{"compound": "a shorted capacitor of polar (Pca21) Hf0.5Zr0.5O2 (111) between Ir(111) electrodes", "system": "6 cation planes thick, ordered alloy, fcc Ir strained to fit the film, abrupt single-domain model, polarization counted from cubic fluorite, with 1/2 O removed and 1/2 F added for each outermost cation at its top interface, polarized away from the top interface", "method": "LDA on r2SCAN+rVV10 geometries", "remark": "not checked against measurements; includes any change in the interface's reconstruction", "energy change from the stoichiometric interface (relative to O2 and F2 at 0 K, uncorrected) [eV per O replaced]": -0.38}
{"compound": "HfZrO4", "space_group": "Pc", "system": "C on O's site next to Mg on Hf's site, polar orthorhombic phase, Hf and Zr in alternate (001) planes, charge +1, spin 1/2, on the O site with 2 Hf and 1 Zr at a mean 2.11 Å, about C1 symmetry", "method": "PBEsol on HSE06 geometries", "remark": "this charge is never the stable one", "spin population summed over all C atoms [electrons]": 0.49, "spin population summed over all Hf atoms [electrons]": 0.08, "spin population summed over all Mg atoms [electrons]": 0.02, "spin population summed over all O atoms [electrons]": 0.33, "spin population summed over all Zr atoms [electrons]": 0.09}
{"compound": "Si vacancy with added 3 H near the interface of nitrided SiO2 on 4H-SiC(11-20)", "system": "2.2 Å on the 4H-SiC side of interface 1", "method": "HSE06 hybrid DFT", "remark": "one site in one model; the defect moves or rebonds away from this site; its depth differs with its charge; this method missed its lab check", "C-13 Fermi-contact coupling constant of the atom with the highest spin density, charge state +2 [MHz]": 98.1}
{"compound": "low-cristobalite SiO2(101) (single-silanol coverage: 4.9 nm⁻²)", "system": "band of the bend of OH bonded to Al and Si (one mode per cell) at the reacting site after the step O-SiMe3* + AlMe2(OiPr) → O-AlMe(OiPr)* + SiMe4 (earlier: SiMe3(NMe2) binds at O-H and loses NMe2 as HNMe2), supercell cross-section 1.6 nm²", "method": "rev-vdW-DF2", "remark": "not checked against measurements; the product may have lower forms", "out-of-plane IR intensity per cell [km/mol]": 91}
{"compound": "reaction Zr(MeCp)2* + H* → Zr(MeCp)* + MeCpH* on Si-terminated ZrSi2(021) (axes c < a < b)", "system": "MeCpH: 1-methylcyclopentadiene", "method": "harmonic transition-state theory on r2SCAN+rVV10//rev-vdW-DF2", "remark": "the same calculation in rev-vdW-DF2 missed its lab check on barriers; the saddle is only one stage's, and another may be higher; DFT didn't follow the whole path", "log10 of the forward rate constant in s⁻¹ at 200 °C, per site at unit coverages": -10.3, "log10 of the forward rate constant in s⁻¹ at 300 °C, per site at unit coverages": -6.2, "log10 of the forward rate constant in s⁻¹ at 400 °C, per site at unit coverages": -3.2, "log₁₀(k_−1/s⁻¹), reverse step, per site with θ = 1 for each reacting adsorbate, T = 300 °C": -6.6}
{"compound": "reaction Ru(tmm)(CO)3* → Ru(tmm)(CO)2* + CO* on Ru(0001) precovered with 7.5 CO per nm²", "system": "1.59 nm² cell, tmm: trimethylenemethane", "method": "rev-vdW-DF2", "remark": "this method missed its lab check on clean surfaces' barriers; an earlier saddle may be higher", "activation barrier relative to the adsorbed reactant [eV]": 0.05, "E_TS relative to the gas-phase reactant [eV]": -2.66}
{"compound": "the reaction Ni(tmeda)Cl2* → NiCl2* + tmeda* on Al/Ni-terminated NiAl(110) precovered with 11.0 H per nm²", "system": "1.64 nm² cell, tmeda: tetramethylethylenediamine", "method": "r2SCAN+rVV10//rev-vdW-DF2", "remark": "the same calculation in rev-vdW-DF2 missed its lab check on clean surfaces' barriers; any barrier to entering the layer is left out; only an estimate, as no saddle converged; may be bound too weakly, as this method favours another spin", "E_TS relative to the gas-phase reactant [eV]": -0.92}
{"compound": "reaction Rh(acac)(cod)* + O* → Rh(cyclo[CH2CH2CHCHCH2CHCHCH])(acac)* + OH* on Rh(111) precovered with 7.6 O per nm²", "system": "1.57 nm² cell, acac: acetylacetonate, cod: 1,5-cyclooctadiene", "method": "optB88-vdW//rev-vdW-DF2", "remark": "the same calculation in rev-vdW-DF2 missed its lab check on clean surfaces' barriers; the layer has a lower arrangement that the search missed; the layer rearranges into a higher form than its reference, and a lower one may exist; the search may have missed a lower arrangement of the layer; the clean surface's cell may differ in width; it binds differently on the clean surface", "difference in gas-referenced transition-state energy between the covered and clean surfaces (covered − clean) [eV]": 1.73}
{"compound": "Si", "system": "(Te_Si–S_Si) defect complex, most favourable atomic arrangement for each defect charge", "method": "HSE06 hybrid DFT", "minimum principal component of the elastic dipole tensor, charge state +2, Fermi level at the valence band maximum (positive for expansion) [eV]": 3.3, "middle of the three eigenvalues of the elastic dipole P, charge state q = +2, Fermi level pinned at the VBM, P > 0 for expansion [eV]": 3.3, "largest principal value of the elastic dipole tensor in charge state +2 with the Fermi level at the VBM (positive for lattice expansion) [eV]": 17.7}
{"compound": "PtAl2", "space_group": "#225", "system": "one S atom captured by the Al monovacancy, S coordination: 4 Pt + 6 Al", "method": "r2SCAN meta-GGA", "Bader charge on S [e]": -0.57, "sulfur atomic volume V from Bader partitioning [Å³]": 19.0}
{"compound": "protonolysis reaction WBr5 + (CH3)2NNH2 → W(CH3N(CH3)NH)Br4 + HBr in the gas phase", "method": "transition-state theory with Eckart tunneling on ωB97M-V//ωB97X-D3(BJ)", "remark": "this method missed its lab check on rates; overstated, as the saddle lies below the reactants; strong spin-orbit coupling is left out", "log10 k at 100 °C (high-pressure limit, k in cm³ molecule⁻¹ s⁻¹)": -12.1, "log10 k at 200 °C (high-pressure limit, k in cm³ molecule⁻¹ s⁻¹)": -13.0, "log10 k at 300 °C (high-pressure limit, k in cm³ molecule⁻¹ s⁻¹)": -13.5, "log10 k at 400 °C (high-pressure limit, k in cm³ molecule⁻¹ s⁻¹)": -13.8}
{"compound": "H2O2 oxidation of the Ge–Ge linkage of Ge(OH)2F-GeH3 (a molecular model of germanium) in water", "system": "3 additional explicit water molecules, 1 M etchant, stepwise oxidation", "method": "B3LYP-D4/C-PCM", "remark": "this method missed its lab check; ωB97M-V's barriers for Ge and SiGe are far above those from measured etch rates", "free energy difference at 25 °C between the two points that fix the ωB97M-V barrier (upper minus lower) [kJ/mol]": 95.4}
{"compound": "OsAl", "space_group": "Pm-3m", "system": "Zr on Al's site", "method": "RPBE on r2SCAN geometries", "remark": "not checked against measurements", "heat of solution of zirconium (references: bulk Zr and bulk Al) [eV]": -0.12}
{"compound": "tetragonal SrTiO3", "system": "point defect Cu_Ti, overall spin moment 2 μB when the defect charge is -1, 1 μB when it is -2", "method": "DD-r2SCAN", "remark": "depends on the cell's size; may include a distortion of the host itself; from an extrapolated curve; such barriers missed their lab check, and real ones can be far lower", "classical electron trapping barrier from configuration-coordinate potential energy curves, defect charge -1 before capture [eV]": 0.30}
{"compound": "Mo2C", "space_group": "#60", "system": "point defect B_i, p(B2H6) = p(H2) = 1 bar, assuming no compound formation", "method": "r2SCAN meta-GGA", "remark": "not checked against measurements", "common logarithm of the equilibrium B-to-host atom ratio in solid solution at 100 °C": -3.9}
{"compound": "GaAs", "system": "(Si_Ga–C_As) defect complex, charge 0, C3v symmetry, local vibrational mode: the 3rd highest of 4, 2-fold degenerate", "method": "r2SCAN meta-GGA", "harmonic vibrational frequency [cm^-1]": 339, "harmonic mode frequency ω (64-site supercell, Brillouin zone sampled at one point) [cm^-1]": 341, "harmonic vibrational frequency with silicon-30 substituted for the defect's silicon-28 atom [cm^-1]": 330, "ω_harm (¹²C → ¹³C at the defect's C) [cm^-1]": 338}
{"compound": "CH3CH2CH* → CH3CH2C* + H* over the clean Al-terminated D023-ZrAl3(110) surface", "method": "r2SCAN+rVV10//rev-vdW-DF2", "remark": "the same calculation in rev-vdW-DF2 missed its lab check", "activation barrier relative to the adsorbed reactant [eV]": 1.22}
{"compound": "TiN", "space_group": "#225", "system": "point defect Hf_Ti", "method": "RPBE on r2SCAN geometries", "remark": "not checked against measurements", "heat of solution of hafnium (references: bulk Hf and bulk Ti) [eV]": 0.35}
{"compound": "Rh substituting for one W atom at a depth of 5.1 Å in Si-terminated tetragonal WSi2(112)", "method": "BEEF-vdW on rescaled rev-vdW-DF2 geometries", "remark": "the same calculation in rev-vdW-DF2 missed its lab check on pure metals", "substitution energy E_sub (Rh on the W site, elemental solid reference states) [eV]": 0.09}
{"compound": "GaN with Si3N4 films on its polar faces", "system": "N atom (bonded to 2 Si at 1.72 to 1.77 Å and 1 Ga at 1.97 Å; 0.0 Å from the defect's centre; 1.3 Å into the amorphous Si3N4 from the interface at the Ga face (0001) of GaN) at an N dangling bond (backed by two Si and one Ga) (charge -1; 1.3 Å into the amorphous Si3N4 from the interface at the Ga face (0001) of GaN) in a stack", "method": "r2SCAN ΔSCF on HSE06 geometries", "remark": "atoms' shifts narrowly missed their lab check; one small model of the interface; includes this model's interface dipole", "N 1s binding energy shift referenced to the average in the interior of defect-free GaN [eV]": -0.67}
{"compound": "aqueous species Ti(H2PO4)2(OH)3(H2O)⁻", "system": "octahedral, singlet, ligand bound by 2 phosphoryl O, protonated at phosphoryl O ×4; ligand, in any protonation state: phosphate", "method": "ωB97M-V/SMD//B3LYP-D4 with no outer waters", "minimum Wiberg bond order for Ti–O(P) bonds to the ligand": 0.41, "maximum Ti–O_phosphoryl Wiberg bond order to the ligand": 0.46, "WBI_min(Ti–OH)": 0.72, "WBI_max(Ti–OH)": 0.99, "Wiberg bond index (WBI) of the Ti–water bond": 0.28}
{"compound": "the reaction Al(hfac)I2* → AlI2* + hfac* on Al/Cu-terminated θ-CuAl2(101)", "system": "hfac: hexafluoroacetylacetonate", "method": "harmonic transition-state theory on r2SCAN+rVV10//rev-vdW-DF2", "remark": "the same calculation in rev-vdW-DF2 missed its lab check on barriers; DFT didn't follow the whole path", "log10 of the forward rate coefficient in s⁻¹ at 200 °C": 6.0, "log10 of the forward rate coefficient in s⁻¹ at 300 °C": 7.3, "log10 of the forward rate coefficient in s⁻¹ at 400 °C": 8.2, "common logarithm of the reaction probability per molecule striking the surface from the gas at 300 °C": 0.0}
{"compound": "indium on the silicon site near the interface of a-SiO2 on a-InGaZnO4", "system": "at a depth of 2.1 Å in amorphous SiO2 from interface 2, 4-fold coordinated by O", "method": "TASK", "remark": "one site in one model; includes a wider rearrangement of the stack; involves a charge at which the stack's own anions bond to each other; not converged with the cell's size; the same calculation in HSE06 missed its lab check", "Hubbard U of the defect level, U_eff, with q = 0 as the middle charge state [eV]": -0.43}
{"compound": "a-InZnO (In:Zn = 5:1)", "system": "In atom (neighbours O at 2.10, 2.16, 2.17, 2.19 and 2.63 Å; H at 1.77 Å; nearest metal Zn at 3.24 Å; 1.77 Å from the defect) at interstitial H (charge -1; as H on metal; nearest metals In at 1.8 Å, Zn at 1.9 Å, In at 2.8 Å, Zn at 2.9 Å and In at 2.9 Å)", "method": "LAK ΔSCF on r2SCAN geometries", "remark": "not checked against measurements; a learned potential made the glass; usually not the lowest form at this charge; without the cell's charged background, about 0.2 eV higher per unit of positive charge", "In 3d chemical shift in binding energy, referenced to the average of all In sites in the defect-free film [eV]": -0.37}